monoclinic Nb$_4$VC$_5$ (space group C2/m), B$_{C}$ center (next to 4 Nb and 2 V), on 1 of 15 sublattice sites by r²SCAN → density of electronic states g(E) within roughly 0.4 eV on either side of the Fermi level 0.395 states/eV per atom
trigonal BaBi$_2$O$_6$ (space group P-31m), (10-11) face, thickness t = 14.8 Å by HSE → computed minimum direct energy gap 2.743 eV; vs observed: bulk BaBi2O6 (P-31m): optical gap 1.93 eV (diffuse reflectance)
tetragonal YPd$_2$Sn$_2$ (space group P4/nmm) by GGA-PBEsol → ΔH$_f$ -0.75 eV/atom
monoclinic ScZrCoSi$_2$ (space group C2/m), (0 1 0) face, thickness t = 7.7 Å by HSEsol → density of electronic states g(E) within roughly 0.2 eV on either side of the Fermi level 0.471 states/eV per atom
tetragonal PbSe$_2$ (space group I4/mcm), Au$_{Pb}$ center, on 1 of 8 sublattice sites by r²SCAN (remark: doubtful: it includes the strain energy of another functional's geometry) → substitutional energy 2.10 eV
tetragonal Hf$_4$MnFe$_3$ (space group P4/mmm), (1 1 0) face, thickness t = 4.4 Å by GGA-PBEsol → density of electronic states g(E) within roughly 0.2 eV on either side of the Fermi level 1.367 states/eV per atom, spin polarization near E$_F$ -47.71 %, highest spin moment of any atom 2.306 Bohr magnetons
MgYCu2 (space group Fm-3m), La substituting for Y, 1 in 8 by GGA-PBEsol → density of electronic states g(E) within roughly 0.4 eV on either side of the Fermi level 0.643 states/eV per atom
Cu2ZrSTe2 (space group P-1), neutral Zr-on-Cu antisite (next to 1 Cu, 2 S, 2 Te and 2 Zr), 24-atom cell, from the pure elements by r²SCAN → formation energy -0.18 eV